Q: What does r2SCAN + spin-orbit coupling give for BCuHg$_2$Se$_4$ (I$\bar{4}$) (remark: The undoped crystal's own electrons and holes change the coefficient by 10 μV/K or more up to 10¹⁹ per cm³ at 300 K, up to 10²⁰ at 600 K and up to 10²⁰ at 900 K, and the second set's often at heavier doping and lower temperature too. Those values, of which some even have their sign reversed, hang on the gap, and on giving electrons and holes the same relaxation time. r2SCAN usually makes a gap too narrow)?
A: The undoped carriers of each sign (300 K) is 6.5e+17 per cm³, the undoped carriers of each sign (600 K) is 3.8e+18 per cm³ and the undoped carriers of each sign (900 K) is 1.3e+19 per cm³.

Q: What does HSE06 + spin-orbit coupling give for Bi$_3$O$_2$S$_3$ (I4/mmm)?
A: The undoped carriers of each sign (300 K) is 3.3e+16 per cm³, the undoped carriers of each sign (600 K) is 2.8e+18 per cm³ and the undoped carriers of each sign (900 K) is 1.5e+19 per cm³.